Relaxed structures from a DFT study of B substituting for Si at the coincidence interface of B20 CoSi(001) with N-terminated TiN(111)

They can include metastable forms and reference structures, such as a clean host or a free molecule. Learned potentials proposed many of the starting structures, and made any amorphous part.

A periodic cell (BCo72N60Si71Ti45), relaxed in r2SCAN with the first 54 atoms held:
249
Lattice="8.7644 0 0 -4.3822 13.1466 0 0.7467 -0.1852 22.2947" pbc="T T T"
Ti 0.09 1.75 17.892
Ti 5.977 6.956 17.897
Ti 0.124 12.297 17.925
Ti 6.015 1.684 18.019
Ti 1.597 4.384 18.033
Ti 4.493 4.379 17.973
Ti 3.064 6.923 18.027
Ti 3.074 1.722 18.06
Ti 7.395 4.309 18.058
Ti 0.034 7.047 18.051
Ti 1.582 9.596 18.06
Ti 4.477 9.56 18.067
Ti -1.312 9.662 18.142
Ti -2.784 12.291 18.069
Ti 3.059 12.15 18.187
N 5.948 5.239 18.941
N 3.077 0.031 19.008
N 5.958 -0.015 18.958
N 1.532 2.603 18.969
N 4.574 2.638 19.04
N 7.462 2.602 19.043
N 3.011 5.203 19.038
N 0.084 5.272 19.012
N 8.906 0.105 19.114
N 4.559 7.703 19.064
N -1.406 7.953 19.092
N 0.186 10.664 19.104
N 1.567 7.877 19.211
N 3.033 10.432 19.178
N -2.846 10.471 19.238
Co 2.188 0.262 20.638
Si 5.327 7.133 20.629
Co -2.133 9.058 20.647
Co 2.132 9.245 20.639
Co 6.234 0.248 20.744
Si 5.294 2.733 20.652
Si 1.304 2.799 20.677
Si 0.887 11.247 20.675
Si -0.209 4.94 20.756
Co 2.172 4.979 20.778
Co 6.237 5.01 20.767
Si 1.281 7.085 20.806
Si -3.098 11.272 20.809
Si 8.546 0.301 20.894
Co 7.627 2.656 21.034
Co 3.392 11.308 21.538
Si 4.17 0.264 21.617
Si -0.113 9.065 21.648
Si 4.188 4.735 21.657
Co -0.956 6.961 21.7
Si 4.215 9.076 21.666
Co 3.294 2.582 21.787
Co 3.347 6.999 21.851
Co -1.056 11.274 21.852
Co 0.272 1.77 0.306
Co 4.819 1.875 0.516
Si 5.753 4.082 0.546
Si 1.225 4.104 0.646
Co 0.409 6.206 0.64
Co 4.808 10.55 0.632
Co 0.448 10.611 0.644
Si 1.313 12.823 0.617
Si -3.146 12.872 0.642
Co 4.816 6.247 0.682
Si 5.689 8.434 0.682
Si 1.28 8.495 0.727
Si 7.012 1.875 1.294
Si 2.667 1.851 1.491
Si -1.699 6.21 1.465
Si 2.655 10.677 1.478
Co 3.531 12.784 1.539
Co -0.853 3.963 1.554
Co 3.576 4.004 1.554
Si 2.678 6.245 1.564
Co -0.832 8.387 1.585
Co 3.556 8.419 1.607
Si -1.697 10.62 1.581
Co -0.834 12.787 1.565
Co 1.324 0.557 2.805
Co 5.726 0.563 2.779
Si 0.452 2.665 2.827
Si 4.876 2.674 2.821
Co 1.332 4.912 2.817
Co 5.737 4.907 2.795
Si 0.476 7.066 2.888
Si 4.875 7.065 2.886
Co 1.341 9.337 2.857
Co 5.721 9.316 2.859
Si 0.479 11.474 2.89
Si 4.847 11.462 2.879
Si 3.483 0.495 3.691
Si 7.845 0.509 3.659
Co 2.6 2.719 3.709
Co 6.987 2.719 3.713
Si -0.899 4.872 3.672
Si 3.492 4.868 3.678
Co -1.763 7.121 3.744
Si -0.894 9.264 3.729
Si 3.474 9.284 3.724
Co 2.613 11.516 3.748
Co 2.61 7.126 3.751
Co -1.769 11.506 3.773
Co 0.418 1.811 4.989
Co 4.809 1.809 4.992
Si 5.674 4.044 5.03
Si 1.288 4.061 5.028
Co 0.422 6.212 5.018
Co 4.808 6.2 5.003
Co 0.413 10.607 5.04
Co 4.793 10.599 5.047
Si 1.293 8.46 5.09
Si 5.686 8.456 5.086
Si -3.101 12.818 5.064
Si 1.282 12.819 5.084
Si 2.67 1.848 5.86
Si 7.038 1.862 5.87
Co -0.854 4.014 5.901
Co 3.531 3.987 5.888
Si -1.7 6.267 5.876
Si 2.67 6.26 5.87
Co 3.527 8.422 5.948
Si -1.696 10.647 5.948
Si 2.644 10.66 5.929
Co 3.513 12.767 5.943
Co -0.839 8.417 5.971
Co -0.841 12.761 5.968
Co 5.741 4.906 7.146
Co 1.358 0.529 7.182
Co 5.717 0.549 7.205
Si 0.492 2.702 7.164
Co 1.346 4.94 7.169
Si 4.869 7.082 7.197
Co 5.775 9.316 7.224
Co 1.339 9.361 7.204
Si 4.844 2.65 7.269
Si 0.5 7.128 7.303
Si 4.85 11.461 7.261
Si 0.436 11.455 7.464
Si 3.468 4.829 8.017
Si 3.509 0.515 8.124
Si 7.807 0.456 8.096
Co 2.638 2.711 8.094
Co 6.994 2.776 8.115
Si -0.889 4.896 8.072
Co -1.764 7.077 8.091
Co 2.619 7.091 8.087
Si -0.79 9.233 8.242
Si 3.379 9.2 8.165
Co -1.758 11.468 8.242
Co 2.473 11.563 8.41
Co 0.38 1.862 9.18
Co 4.78 6.136 9.208
Co 4.734 10.561 9.261
Si 1.321 4.062 9.382
Si 5.655 4.061 9.373
Co 0.513 6.197 9.367
Si 5.601 8.392 9.432
Si -3.158 12.88 9.424
Co 4.837 1.841 9.53
Co 0.249 10.636 9.969
Si 1.222 12.851 10.144
Si 7.113 1.863 10.228
Si 2.689 6.043 10.219
Co -1.015 8.087 10.278
Co 3.577 8.149 10.321
Si 2.72 10.392 10.349
Co -1.097 12.914 10.286
Si 2.319 1.891 10.356
Co 3.557 3.895 10.383
Co -0.693 4.071 10.38
Si 6.769 5.989 10.403
Si -2.022 10.388 10.371
Co 3.626 12.862 10.396
B 0.94 7.614 10.68
N 7.374 2.645 11.806
N 4.494 2.687 11.837
N 3.017 5.238 11.814
N 1.632 2.462 11.931
N 1.614 7.855 11.874
N 0.171 10.525 11.949
N 1.602 13.022 11.922
N 8.914 -0.049 12.02
N 0.041 5.159 11.962
N 6.018 5.423 11.969
N 4.48 7.943 12.003
N -2.735 10.49 11.983
N 3.032 -0.01 12.077
N -1.35 7.877 12.095
N 2.986 10.503 12.059
Ti 4.516 0.967 12.849
Ti 0.145 3.467 12.883
Ti 0.093 8.841 12.927
Ti 7.438 0.836 12.959
Ti 3.044 3.499 12.973
Ti 5.933 3.558 12.98
Ti 1.532 6.036 13.046
Ti 4.519 6.208 12.959
Ti 3.05 8.739 13.046
Ti -1.286 11.429 13.005
Ti 4.526 11.402 12.963
Ti 1.579 0.82 13.104
Ti -1.307 6.159 13.131
Ti 5.96 8.747 13.064
Ti 1.56 11.373 13.138
N 5.958 1.755 14.216
N 1.568 4.332 14.246
N 4.494 4.401 14.229
N 0.101 1.725 14.282
N 3.073 1.745 14.274
N 7.429 4.346 14.265
N 0.147 6.997 14.314
N 3.014 6.992 14.275
N 5.948 7.022 14.316
N -1.321 9.641 14.328
N 1.565 9.611 14.344
N 4.495 9.638 14.325
N -2.805 12.224 14.327
N 0.124 12.258 14.332
N 3.059 12.253 14.301
Ti 7.42 2.642 15.441
Ti 3.058 -0.004 15.505
Ti 5.98 0.025 15.481
Ti 1.585 2.629 15.477
Ti 4.515 2.611 15.468
Ti 0.116 5.212 15.534
Ti 3.051 5.253 15.46
Ti 5.948 5.264 15.481
Ti -1.313 7.9 15.528
Ti 1.569 7.879 15.528
Ti 4.468 7.863 15.535
Ti 8.867 -0.06 15.556
Ti -2.793 10.496 15.555
Ti 0.118 10.484 15.554
Ti 3.055 10.498 15.578
N 1.594 0.86 16.726
N 4.508 0.904 16.709
N 7.425 0.863 16.691
N 0.11 3.496 16.688
N 3.035 3.489 16.699
N 5.97 3.491 16.674
N -1.323 6.126 16.708
N 1.562 6.123 16.734
N 4.48 6.101 16.711
N 1.612 11.386 16.747
N 3.032 8.726 16.796
N 0.111 8.778 16.795
N 5.967 8.771 16.756
N -1.356 11.386 16.76
N 4.502 11.361 16.813

A slab (BCo72N60Si71Ti45, net moment 1.6 μB), relaxed in r2SCAN with the first 54 atoms held:
249
Lattice="8.7644 0 0 -4.3822 13.1466 0 0 0 33.54" pbc="T T F"
Ti 0.09 1.75 12.358
Ti 4.493 4.379 12.439
Ti 5.977 6.956 12.363
Ti 0.124 12.297 12.391
Ti 3.074 1.722 12.526
Ti 6.015 1.684 12.485
Ti -1.369 4.309 12.524
Ti 1.597 4.384 12.499
Ti 3.064 6.923 12.493
Ti 0.034 7.047 12.517
Ti 1.582 9.596 12.526
Ti 4.477 9.56 12.533
Ti -2.784 12.291 12.535
Ti -1.312 9.662 12.608
Ti 3.059 12.15 12.653
N 1.532 2.603 13.435
N 5.948 5.239 13.408
N 1.576 13.132 13.424
N 3.077 0.031 13.474
N 4.574 2.638 13.506
N 7.462 2.602 13.509
N 3.011 5.203 13.504
N 0.084 5.272 13.478
N 4.559 7.703 13.53
N 0.142 0.105 13.58
N -1.406 7.953 13.558
N 3.033 10.432 13.644
N 0.186 10.664 13.57
N 1.567 7.877 13.677
N -2.846 10.471 13.704
Co 2.188 0.262 15.104
Si 5.294 2.733 15.118
Si 1.304 2.799 15.143
Si 5.327 7.133 15.095
Co -2.133 9.058 15.113
Co 2.132 9.245 15.105
Si 0.887 11.247 15.142
Co 6.234 0.248 15.21
Si -0.209 4.94 15.222
Co 2.172 4.979 15.244
Co 6.237 5.01 15.233
Si 1.281 7.085 15.272
Si -3.098 11.272 15.275
Si 8.546 0.301 15.36
Co 7.627 2.656 15.5
Co 3.392 11.308 16.004
Si 4.17 0.264 16.083
Si 4.188 4.735 16.123
Si -0.113 9.065 16.114
Si 4.215 9.076 16.132
Co -0.956 6.961 16.166
Co 3.294 2.582 16.253
Co 3.347 6.999 16.317
Co -1.056 11.274 16.318
N 0.122 0.021 6.531
N 3.042 0.026 6.529
N 5.964 0.025 6.524
N 1.582 2.661 6.504
N 4.502 2.661 6.503
N 7.426 2.661 6.5
N 0.123 5.304 6.514
N 3.039 5.304 6.512
N 5.963 5.306 6.503
N -1.339 7.935 6.531
N 1.583 7.93 6.54
N 4.499 7.934 6.536
N -2.802 10.55 6.549
N 0.122 10.549 6.544
N 3.043 10.546 6.552
Ti 1.579 0.946 7.275
Ti 4.505 0.944 7.272
Ti 7.427 0.946 7.271
Ti 0.122 3.582 7.26
Ti 3.042 3.583 7.263
Ti 5.963 3.582 7.252
Ti -1.34 6.212 7.279
Ti 1.581 6.21 7.294
Ti 4.503 6.208 7.279
Ti -2.804 8.829 7.312
Ti 0.123 8.83 7.309
Ti 3.042 8.832 7.323
Ti -1.34 11.456 7.306
Ti 1.583 11.459 7.309
Ti 4.502 11.454 7.323
N 0.121 1.744 8.816
N 3.042 1.745 8.82
N 5.964 1.741 8.814
N -1.342 4.372 8.8
N 1.583 4.37 8.813
N 4.5 4.38 8.802
N 0.119 7.014 8.837
N 3.034 7.011 8.837
N 5.969 7.016 8.82
N 0.123 12.251 8.841
N 3.046 12.251 8.844
N -1.337 9.64 8.859
N 1.577 9.632 8.869
N 4.504 9.639 8.858
N -2.802 12.255 8.854
Ti 3.028 0 9.935
Ti 1.578 2.637 9.912
Ti 4.504 2.636 9.935
Ti 7.42 2.665 9.882
Ti 3.038 5.276 9.928
Ti 5.96 5.293 9.919
Ti 1.61 13.14 9.945
Ti 0.119 5.291 9.973
Ti -1.337 7.916 9.954
Ti 1.584 7.895 10.007
Ti 4.485 7.901 9.986
Ti -2.807 10.496 10.02
Ti 0.127 10.52 9.97
Ti 3.053 10.496 10.022
Ti -4.267 13.119 9.984
N 0.106 3.503 11.142
N 5.969 3.494 11.139
N 1.592 0.863 11.187
N 4.505 0.898 11.166
N 7.428 0.865 11.156
N 3.038 3.496 11.169
N -1.326 6.144 11.161
N 1.559 6.131 11.203
N 4.488 6.108 11.163
N -2.799 8.778 11.224
N 0.11 8.78 11.246
N -1.351 11.396 11.216
N 1.608 11.383 11.21
N 3.036 8.729 11.258
N 4.5 11.371 11.272
Co 1.007 1.594 17.076
Co 5.557 1.697 17.279
Si 6.505 3.892 17.302
Si 1.959 3.914 17.406
Co 1.142 6.014 17.408
Si -2.328 8.254 17.447
Co -3.234 10.38 17.396
Co 1.186 10.421 17.413
Si 2.045 12.641 17.382
Si -2.401 12.69 17.405
Co 5.552 6.049 17.459
Si 2.025 8.308 17.491
Si 7.747 1.695 18.058
Si -0.957 6.027 18.232
Si 3.405 1.665 18.255
Co -0.116 3.782 18.35
Co 4.326 3.821 18.325
Si 3.413 6.06 18.328
Si -0.954 10.436 18.343
Si 3.385 10.483 18.256
Co -0.092 12.605 18.333
Co 4.275 12.581 18.31
Co -0.087 8.19 18.352
Co 4.303 8.222 18.368
Co 6.478 0.381 19.541
Co 2.059 0.372 19.568
Si 1.197 2.478 19.605
Si 5.614 2.483 19.588
Co 2.074 4.726 19.581
Co 6.478 4.725 19.553
Co -2.292 9.123 19.617
Co 2.082 9.139 19.625
Si 1.219 11.283 19.649
Si 1.216 6.874 19.666
Si 5.614 6.883 19.667
Si -3.172 11.274 19.651
Si 4.221 0.322 20.448
Si 8.594 0.327 20.429
Co 3.339 2.549 20.476
Co 7.717 2.564 20.487
Si -0.154 4.693 20.457
Si 4.225 4.686 20.459
Co -1.02 6.927 20.535
Co 3.354 6.932 20.519
Si -0.15 9.056 20.498
Si 4.22 9.089 20.483
Co -1.02 11.317 20.534
Co 3.346 11.326 20.515
Co 1.151 1.635 21.773
Co 5.542 1.637 21.761
Si 2.026 3.873 21.826
Si 6.409 3.873 21.831
Co 1.148 6.01 21.804
Co 5.537 6.007 21.787
Co -3.217 10.398 21.796
Co 1.149 10.385 21.805
Si -2.356 12.645 21.831
Si 2.035 12.656 21.825
Si 2.039 8.232 21.869
Si -2.334 8.251 21.859
Si 3.399 1.69 22.629
Si 7.779 1.687 22.633
Si 3.388 6.081 22.643
Co -0.11 3.83 22.694
Co 4.26 3.835 22.692
Si -0.963 6.066 22.671
Co 4.272 8.22 22.707
Si -0.972 10.44 22.671
Si 3.404 10.456 22.655
Co -0.109 12.598 22.694
Co 4.271 12.603 22.698
Co -0.033 8.149 22.786
Co 2.042 4.824 23.949
Co 2.087 0.384 23.97
Co 6.466 0.384 23.972
Si 1.191 2.523 24.034
Si 5.57 2.519 24.035
Co 6.453 4.764 23.965
Si 5.567 6.902 24.045
Co -2.282 9.133 23.985
Co 2.082 9.144 23.974
Si -3.184 11.282 24.049
B 1.243 6.833 24.058
Si 1.196 11.287 24.054
Co 3.317 2.556 24.849
Si -0.18 4.721 24.83
Si 4.181 4.719 24.835
Co 3.245 6.943 24.816
Si 4.209 0.321 24.855
Si 8.59 0.322 24.856
Co 7.705 2.554 24.857
Co -1.055 6.935 24.861
Si -0.145 9.057 24.87
Si 4.206 9.08 24.854
Co -1.051 11.311 24.873
Co 3.33 11.313 24.869
Co 1.173 6.049 26.032
Co 1.184 1.627 26.136
Co 5.567 1.625 26.14
Co 5.553 6 26.128
Co -3.198 10.378 26.148
Co 1.184 10.388 26.151
Si 2.041 3.886 26.363
Si 6.43 3.862 26.394
Si -2.33 8.228 26.402
Si 2.043 8.24 26.377
Si -2.326 12.621 26.408
Si 2.057 12.623 26.408
Si 3.421 1.629 27.015
Si 7.81 1.63 27.022
Co -0.139 3.81 26.961
Co 4.227 3.807 26.956
Si -0.948 6.008 27.001
Si 3.394 6.012 26.982
Co -0.142 8.175 26.986
Co 4.232 8.17 26.965
Si -0.958 10.384 27.029
Si 3.422 10.381 27.028
Co -0.139 12.565 26.979
Co 4.245 12.563 26.981

A slab (BCo72N60Si71Ti45, net moment 1.3 μB), relaxed in r2SCAN with the first 54 atoms held:
249
Lattice="8.7644 0 0 -4.3822 13.1466 0 0 0 33.54" pbc="T T F"
Ti 0.09 1.75 12.358
Ti 4.493 4.379 12.439
Ti 5.977 6.956 12.363
Ti 0.124 12.297 12.391
Ti 3.074 1.722 12.526
Ti 6.015 1.684 12.485
Ti -1.369 4.309 12.524
Ti 1.597 4.384 12.499
Ti 3.064 6.923 12.493
Ti 0.034 7.047 12.517
Ti 1.582 9.596 12.526
Ti 4.477 9.56 12.533
Ti -2.784 12.291 12.535
Ti -1.312 9.662 12.608
Ti 3.059 12.15 12.653
N 1.532 2.603 13.435
N 5.948 5.239 13.408
N 1.576 13.132 13.424
N 3.077 0.031 13.474
N 4.574 2.638 13.506
N 7.462 2.602 13.509
N 3.011 5.203 13.504
N 0.084 5.272 13.478
N 4.559 7.703 13.53
N 0.142 0.105 13.58
N -1.406 7.953 13.558
N 3.033 10.432 13.644
N 0.186 10.664 13.57
N 1.567 7.877 13.677
N -2.846 10.471 13.704
Co 2.188 0.262 15.104
Si 5.294 2.733 15.118
Si 1.304 2.799 15.143
Si 5.327 7.133 15.095
Co -2.133 9.058 15.113
Co 2.132 9.245 15.105
Si 0.887 11.247 15.142
Co 6.234 0.248 15.21
Si -0.209 4.94 15.222
Co 2.172 4.979 15.244
Co 6.237 5.01 15.233
Si 1.281 7.085 15.272
Si -3.098 11.272 15.275
Si 8.546 0.301 15.36
Co 7.627 2.656 15.5
Co 3.392 11.308 16.004
Si 4.17 0.264 16.083
Si 4.188 4.735 16.123
Si -0.113 9.065 16.114
Si 4.215 9.076 16.132
Co -0.956 6.961 16.166
Co 3.294 2.582 16.253
Co 3.347 6.999 16.317
Co -1.056 11.274 16.318
N 0.122 0.021 6.531
N 3.042 0.026 6.529
N 5.964 0.025 6.524
N 1.582 2.661 6.504
N 4.502 2.661 6.503
N 7.426 2.661 6.5
N 0.123 5.304 6.514
N 3.039 5.303 6.512
N 5.963 5.306 6.503
N -1.339 7.935 6.531
N 1.583 7.93 6.54
N 4.499 7.934 6.536
N -2.802 10.549 6.549
N 0.122 10.549 6.544
N 3.043 10.546 6.552
Ti 1.579 0.946 7.275
Ti 4.504 0.944 7.272
Ti 7.427 0.946 7.271
Ti 0.122 3.581 7.26
Ti 3.042 3.582 7.263
Ti 5.963 3.582 7.252
Ti -1.34 6.212 7.279
Ti 1.581 6.21 7.294
Ti 4.503 6.208 7.279
Ti -2.804 8.829 7.312
Ti 0.122 8.83 7.309
Ti 3.042 8.831 7.323
Ti -1.34 11.456 7.306
Ti 1.583 11.458 7.309
Ti 4.502 11.454 7.323
N 0.121 1.744 8.816
N 3.042 1.745 8.82
N 5.964 1.741 8.814
N -1.342 4.372 8.8
N 1.583 4.37 8.813
N 4.5 4.38 8.802
N 0.119 7.014 8.837
N 3.034 7.011 8.837
N 5.969 7.016 8.82
N 0.123 12.251 8.842
N 3.046 12.251 8.844
N -1.337 9.64 8.859
N 1.577 9.632 8.869
N 4.504 9.639 8.858
N -2.802 12.255 8.854
Ti 3.028 0 9.935
Ti 1.578 2.637 9.912
Ti 4.504 2.636 9.935
Ti 7.42 2.666 9.882
Ti 3.038 5.276 9.928
Ti 5.96 5.293 9.919
Ti 1.61 13.14 9.945
Ti 0.119 5.291 9.973
Ti -1.337 7.916 9.954
Ti 1.584 7.895 10.007
Ti 4.485 7.901 9.986
Ti -2.807 10.496 10.02
Ti 0.127 10.52 9.97
Ti 3.053 10.496 10.022
Ti -4.267 13.119 9.984
N 0.106 3.502 11.142
N 5.969 3.494 11.139
N 1.592 0.863 11.187
N 4.505 0.898 11.166
N 7.428 0.865 11.156
N 3.038 3.496 11.169
N -1.326 6.144 11.161
N 1.559 6.131 11.203
N 4.488 6.108 11.163
N -2.799 8.778 11.224
N 0.11 8.78 11.246
N -1.351 11.396 11.216
N 1.608 11.383 11.21
N 3.036 8.729 11.258
N 4.5 11.371 11.272
Co 1.009 1.595 17.078
Co 5.557 1.698 17.281
Si 6.507 3.891 17.304
Si 1.96 3.914 17.41
Co 1.144 6.013 17.411
Si -2.33 8.253 17.444
Co -3.235 10.38 17.394
Co 1.186 10.423 17.411
Si 2.046 12.643 17.381
Si -2.4 12.692 17.404
Co 5.551 6.047 17.46
Si 2.024 8.308 17.489
Si 7.749 1.697 18.061
Si -0.957 6.024 18.233
Si 3.407 1.668 18.257
Co 4.325 3.82 18.329
Si 3.412 6.059 18.332
Si -0.954 10.439 18.34
Si 3.385 10.485 18.254
Co -0.092 12.609 18.332
Co 4.276 12.586 18.306
Co -0.114 3.782 18.354
Co -0.087 8.189 18.352
Co 4.3 8.22 18.367
Co 6.478 0.382 19.54
Co 2.062 0.38 19.566
Si 1.202 2.484 19.614
Si 5.616 2.484 19.592
Co 2.078 4.725 19.59
Co 6.478 4.721 19.556
Co -2.299 9.125 19.607
Co 2.08 9.139 19.621
Si -3.173 11.279 19.645
Si 1.219 11.288 19.646
Si 1.216 6.872 19.667
Si 5.61 6.879 19.663
Si 4.224 0.327 20.45
Si 8.596 0.331 20.429
Co 3.347 2.558 20.493
Co 7.718 2.559 20.487
Si -0.153 4.686 20.466
Si 4.227 4.678 20.47
Co -1.032 6.918 20.521
Co 3.359 6.926 20.535
Si -0.158 9.071 20.484
Si 4.221 9.089 20.477
Co -1.028 11.328 20.522
Co 3.352 11.33 20.507
Co 1.159 1.637 21.776
Co 5.543 1.64 21.77
Si 6.413 3.857 21.845
Co 1.17 6.004 21.801
Co 5.537 5.985 21.79
Si -2.343 8.258 21.843
Si 2.035 8.256 21.846
Co -3.223 10.405 21.789
Co 1.157 10.407 21.79
Si -2.353 12.65 21.831
Si 2.037 12.654 21.822
Si 2.046 3.873 21.858
Si 3.41 1.699 22.642
Si 7.788 1.683 22.637
Si 3.401 10.455 22.65
Co -0.102 3.821 22.704
Si -0.969 6.055 22.651
Si 3.413 6.062 22.677
Co -0.105 8.206 22.708
Co 4.278 8.214 22.698
Si -0.979 10.453 22.655
Co -0.104 12.601 22.694
Co 4.274 12.599 22.695
Co 4.283 3.864 22.779
Co 2.096 0.38 23.973
Co 6.472 0.38 23.969
Si 1.21 2.515 24.041
Co 2.163 4.743 24.024
Co 6.47 4.754 23.959
Si 1.206 6.879 24.045
Si 5.562 6.869 24.032
Co -2.294 9.133 23.975
Co 2.086 9.139 23.978
Si -3.184 11.277 24.049
Si 1.199 11.28 24.049
Si 5.585 2.536 24.066
Co 3.347 2.574 24.839
Si 4.217 0.313 24.851
Si 8.6 0.309 24.857
Co 7.726 2.532 24.863
Si -0.156 4.683 24.85
B 4.112 4.665 24.875
Co -1.058 6.906 24.858
Co 3.329 6.912 24.86
Si -0.172 9.067 24.862
Si 4.213 9.064 24.857
Co -1.048 11.301 24.867
Co 3.333 11.3 24.87
Co 5.502 5.911 26.047
Co 1.203 1.607 26.138
Co 5.58 1.601 26.134
Co 1.175 5.989 26.139
Co -3.191 10.359 26.146
Co 1.188 10.366 26.149
Si 2.054 3.848 26.375
Si 6.452 3.84 26.379
Si -2.343 8.179 26.384
Si 2.047 8.215 26.391
Si -2.317 12.604 26.404
Si 2.068 12.604 26.412
Co 4.251 3.799 26.842
Si 3.417 5.94 26.942
Si 3.442 1.621 27
Si 7.819 1.605 27.03
Co -0.132 3.776 26.981
Si -0.991 5.97 27.007
Co -0.155 8.149 26.982
Co 4.238 8.131 26.962
Si -0.957 10.366 27.026
Si 3.434 10.357 27.028
Co -0.129 12.548 26.976
Co 4.257 12.54 26.98
